Calculated properties

Crystal  Theory  Remark  Result
amorphous Sb43Ge24Se26Te7  r2SCAN+rVV10  a learned potential made the glass  phonon heat capacity Cv(100 K) in the harmonic approximation 0.191 J/g·K; phonon heat capacity Cv(150 K) in the harmonic approximation 0.220 J/g·K; phonon heat capacity Cv(200 K) in the harmonic approximation 0.232 J/g·K; phonon heat capacity Cv(250 K) in the harmonic approximation 0.239 J/g·K; phonon heat capacity Cv(300 K) in the harmonic approximation 0.242 J/g·K; phonon heat capacity Cv(400 K) in the harmonic approximation 0.246 J/g·K
amorphous 84HfO2-16TiO2 (mol%)  r2SCAN+rVV10  a learned potential made the glass  phonon heat capacity Cv(100 K) in the harmonic approximation 0.122 J/g·K; phonon heat capacity Cv(150 K) in the harmonic approximation 0.184 J/g·K; phonon heat capacity Cv(200 K) in the harmonic approximation 0.233 J/g·K; phonon heat capacity Cv(250 K) in the harmonic approximation 0.270 J/g·K; phonon heat capacity Cv(300 K) in the harmonic approximation 0.297 J/g·K; phonon heat capacity Cv(400 K) in the harmonic approximation 0.331 J/g·K
amorphous Co59B26Y15  DFT (r2SCAN)  a learned potential made the glass  phonon heat capacity Cv(500 K) in the harmonic approximation 0.458 J/g·K; phonon heat capacity Cv(600 K) in the harmonic approximation 0.467 J/g·K
amorphous 71.1SiO2-25.8BaO-3.1Al2O3 (mol%)  r2SCAN+rVV10  a learned potential made the glass  phonon heat capacity Cv(100 K) in the harmonic approximation 0.228 J/g·K; phonon heat capacity Cv(150 K) in the harmonic approximation 0.327 J/g·K; phonon heat capacity Cv(200 K) in the harmonic approximation 0.407 J/g·K; phonon heat capacity Cv(250 K) in the harmonic approximation 0.473 J/g·K; phonon heat capacity Cv(300 K) in the harmonic approximation 0.528 J/g·K; phonon heat capacity Cv(400 K) in the harmonic approximation 0.611 J/g·K
amorphous Si73Al27 oxide  r2SCAN+rVV10  a learned potential made the glass  phonon heat capacity Cv(500 K) in the harmonic approximation 0.981 J/g·K; phonon heat capacity Cv(600 K) in the harmonic approximation 1.04 J/g·K
amorphous Ta41Hf33Ge26 oxide  r2SCAN+rVV10  a learned potential made the glass  phonon heat capacity Cv(500 K) in the harmonic approximation 0.374 J/g·K; phonon heat capacity Cv(600 K) in the harmonic approximation 0.388 J/g·K
amorphous Ge17Si14Se57Te12  r2SCAN+rVV10  a learned potential made the glass  phonon heat capacity Cv(500 K) in the harmonic approximation 0.316 J/g·K; phonon heat capacity Cv(600 K) in the harmonic approximation 0.319 J/g·K
amorphous Fe69B26W5  DFT (r2SCAN)  a learned potential made the glass  phonon heat capacity Cv(100 K) in the harmonic approximation 0.204 J/g·K; phonon heat capacity Cv(150 K) in the harmonic approximation 0.294 J/g·K; phonon heat capacity Cv(200 K) in the harmonic approximation 0.351 J/g·K; phonon heat capacity Cv(250 K) in the harmonic approximation 0.389 J/g·K; phonon heat capacity Cv(300 K) in the harmonic approximation 0.414 J/g·K; phonon heat capacity Cv(400 K) in the harmonic approximation 0.444 J/g·K
amorphous Al51Hf26Y23 oxide  r2SCAN+rVV10  a learned potential made the glass  phonon heat capacity Cv(500 K) in the harmonic approximation 0.534 J/g·K; phonon heat capacity Cv(600 K) in the harmonic approximation 0.556 J/g·K
amorphous C72H28 at 2.044 g/cm³  r2SCAN+rVV10  a learned potential made the glass  phonon heat capacity Cv(500 K) in the harmonic approximation 1.50 J/g·K; phonon heat capacity Cv(600 K) in the harmonic approximation 1.72 J/g·K
amorphous 37In2O3-63ZnO (mol%)  r2SCAN+rVV10  a learned potential made the glass  phonon heat capacity Cv(500 K) in the harmonic approximation 0.462 J/g·K; phonon heat capacity Cv(600 K) in the harmonic approximation 0.474 J/g·K
amorphous Si22Sb12Se39Te27  r2SCAN+rVV10  a learned potential made the glass  phonon heat capacity Cv(500 K) in the harmonic approximation 0.281 J/g·K; phonon heat capacity Cv(600 K) in the harmonic approximation 0.284 J/g·K
Nb70Ge30 glass  DFT (r2SCAN)  a learned potential made the glass  phonon heat capacity Cv(100 K) in the harmonic approximation 0.176 J/g·K; phonon heat capacity Cv(150 K) in the harmonic approximation 0.226 J/g·K; phonon heat capacity Cv(200 K) in the harmonic approximation 0.250 J/g·K; phonon heat capacity Cv(250 K) in the harmonic approximation 0.262 J/g·K; phonon heat capacity Cv(300 K) in the harmonic approximation 0.269 J/g·K; phonon heat capacity Cv(400 K) in the harmonic approximation 0.277 J/g·K
amorphous C58H42 at 1.526 g/cm³  r2SCAN+rVV10  a learned potential made the glass  phonon heat capacity Cv(500 K) in the harmonic approximation 1.73 J/g·K; phonon heat capacity Cv(600 K) in the harmonic approximation 1.98 J/g·K
amorphous Hf56Si27Al17 oxynitride with 6% N  r2SCAN+rVV10  a learned potential made the glass  phonon heat capacity Cv(100 K) in the harmonic approximation 0.135 J/g·K; phonon heat capacity Cv(150 K) in the harmonic approximation 0.206 J/g·K; phonon heat capacity Cv(200 K) in the harmonic approximation 0.265 J/g·K; phonon heat capacity Cv(250 K) in the harmonic approximation 0.312 J/g·K; phonon heat capacity Cv(300 K) in the harmonic approximation 0.348 J/g·K; phonon heat capacity Cv(400 K) in the harmonic approximation 0.398 J/g·K
a-Al-Si-O-N (cation ratio Al:Si = 65:35, N/(N+O) = 0.48)  r2SCAN+rVV10  a learned potential made the glass  phonon heat capacity Cv(500 K) in the harmonic approximation 0.991 J/g·K; phonon heat capacity Cv(600 K) in the harmonic approximation 1.05 J/g·K
amorphous 52SnO2-26SiO2-22ZnO (mol%)  r2SCAN+rVV10  a learned potential made the glass  phonon heat capacity Cv(100 K) in the harmonic approximation 0.185 J/g·K; phonon heat capacity Cv(150 K) in the harmonic approximation 0.275 J/g·K; phonon heat capacity Cv(200 K) in the harmonic approximation 0.345 J/g·K; phonon heat capacity Cv(250 K) in the harmonic approximation 0.400 J/g·K; phonon heat capacity Cv(300 K) in the harmonic approximation 0.443 J/g·K; phonon heat capacity Cv(400 K) in the harmonic approximation 0.500 J/g·K
amorphous 52.7Al2O3-35.1SiO2-12.2CaO (mol%)  r2SCAN+rVV10  a learned potential made the glass  phonon heat capacity Cv(500 K) in the harmonic approximation 0.987 J/g·K; phonon heat capacity Cv(600 K) in the harmonic approximation 1.04 J/g·K
amorphous Sb35Ge15Se50  r2SCAN+rVV10  a learned potential made the glass  phonon heat capacity Cv(100 K) in the harmonic approximation 0.200 J/g·K; phonon heat capacity Cv(150 K) in the harmonic approximation 0.232 J/g·K; phonon heat capacity Cv(200 K) in the harmonic approximation 0.246 J/g·K; phonon heat capacity Cv(250 K) in the harmonic approximation 0.254 J/g·K; phonon heat capacity Cv(300 K) in the harmonic approximation 0.258 J/g·K; phonon heat capacity Cv(400 K) in the harmonic approximation 0.262 J/g·K
amorphous Lu40O60  r2SCAN+rVV10  a learned potential made the glass  phonon heat capacity Cv(100 K) in the harmonic approximation 0.123 J/g·K; phonon heat capacity Cv(150 K) in the harmonic approximation 0.174 J/g·K; phonon heat capacity Cv(200 K) in the harmonic approximation 0.211 J/g·K; phonon heat capacity Cv(250 K) in the harmonic approximation 0.237 J/g·K; phonon heat capacity Cv(300 K) in the harmonic approximation 0.255 J/g·K; phonon heat capacity Cv(400 K) in the harmonic approximation 0.277 J/g·K
amorphous 72.4Ta2O5-27.6ZrO2 (mol%)  r2SCAN+rVV10  a learned potential made the glass  phonon heat capacity Cv(100 K) in the harmonic approximation 0.132 J/g·K; phonon heat capacity Cv(150 K) in the harmonic approximation 0.195 J/g·K; phonon heat capacity Cv(200 K) in the harmonic approximation 0.243 J/g·K; phonon heat capacity Cv(250 K) in the harmonic approximation 0.280 J/g·K; phonon heat capacity Cv(300 K) in the harmonic approximation 0.307 J/g·K; phonon heat capacity Cv(400 K) in the harmonic approximation 0.344 J/g·K
amorphous 24.2La2O3-41HfO2-34.8ZrO2 (mol%)  r2SCAN+rVV10  a learned potential made the glass  phonon heat capacity Cv(500 K) in the harmonic approximation 0.381 J/g·K; phonon heat capacity Cv(600 K) in the harmonic approximation 0.391 J/g·K
amorphous Si68H14O10N8 (2.371 g/cm3)  r2SCAN+rVV10  a learned potential made the glass  phonon heat capacity Cv(100 K) in the harmonic approximation 0.288 J/g·K; phonon heat capacity Cv(150 K) in the harmonic approximation 0.454 J/g·K; phonon heat capacity Cv(200 K) in the harmonic approximation 0.588 J/g·K; phonon heat capacity Cv(250 K) in the harmonic approximation 0.690 J/g·K; phonon heat capacity Cv(300 K) in the harmonic approximation 0.768 J/g·K; phonon heat capacity Cv(400 K) in the harmonic approximation 0.873 J/g·K
an amorphous solid of 75.0% PbO, 25.0% Ga2O3 by moles  r2SCAN+rVV10  a learned potential made the glass  phonon heat capacity Cv(500 K) in the harmonic approximation 0.296 J/g·K; phonon heat capacity Cv(600 K) in the harmonic approximation 0.302 J/g·K
amorphous Hf59Zr41 oxide  r2SCAN+rVV10  a learned potential made the glass  phonon heat capacity Cv(100 K) in the harmonic approximation 0.131 J/g·K; phonon heat capacity Cv(150 K) in the harmonic approximation 0.200 J/g·K; phonon heat capacity Cv(200 K) in the harmonic approximation 0.255 J/g·K; phonon heat capacity Cv(250 K) in the harmonic approximation 0.295 J/g·K; phonon heat capacity Cv(300 K) in the harmonic approximation 0.324 J/g·K; phonon heat capacity Cv(400 K) in the harmonic approximation 0.361 J/g·K
amorphous 49.5Nb2O5-33.9Ta2O5-16.5HfO2 (mol%)  r2SCAN+rVV10  a learned potential made the glass  phonon heat capacity Cv(100 K) in the harmonic approximation 0.156 J/g·K; phonon heat capacity Cv(150 K) in the harmonic approximation 0.233 J/g·K; phonon heat capacity Cv(200 K) in the harmonic approximation 0.292 J/g·K; phonon heat capacity Cv(250 K) in the harmonic approximation 0.336 J/g·K; phonon heat capacity Cv(300 K) in the harmonic approximation 0.370 J/g·K; phonon heat capacity Cv(400 K) in the harmonic approximation 0.414 J/g·K
amorphous Zn64Sn29Ga7 oxide  r2SCAN+rVV10  a learned potential made the glass  phonon heat capacity Cv(500 K) in the harmonic approximation 0.514 J/g·K; phonon heat capacity Cv(600 K) in the harmonic approximation 0.529 J/g·K
amorphous Sb18Se53S29  r2SCAN+rVV10  a learned potential made the glass  phonon heat capacity Cv(500 K) in the harmonic approximation 0.333 J/g·K; phonon heat capacity Cv(600 K) in the harmonic approximation 0.336 J/g·K
amorphous Si21Se52Te27  r2SCAN+rVV10  a learned potential made the glass  phonon heat capacity Cv(500 K) in the harmonic approximation 0.297 J/g·K; phonon heat capacity Cv(600 K) in the harmonic approximation 0.300 J/g·K
Co74B20P6 glass  DFT (r2SCAN)  a learned potential made the glass  phonon heat capacity Cv(100 K) in the harmonic approximation 0.226 J/g·K; phonon heat capacity Cv(150 K) in the harmonic approximation 0.324 J/g·K; phonon heat capacity Cv(200 K) in the harmonic approximation 0.384 J/g·K; phonon heat capacity Cv(250 K) in the harmonic approximation 0.422 J/g·K; phonon heat capacity Cv(300 K) in the harmonic approximation 0.448 J/g·K; phonon heat capacity Cv(400 K) in the harmonic approximation 0.477 J/g·K
amorphous As8Te84Se8  r2SCAN+rVV10  a learned potential made the glass  phonon heat capacity Cv(500 K) in the harmonic approximation 0.207 J/g·K; phonon heat capacity Cv(600 K) in the harmonic approximation 0.207 J/g·K
amorphous Hf63Ti27Ta10 oxide  r2SCAN+rVV10  a learned potential made the glass  phonon heat capacity Cv(500 K) in the harmonic approximation 0.382 J/g·K; phonon heat capacity Cv(600 K) in the harmonic approximation 0.396 J/g·K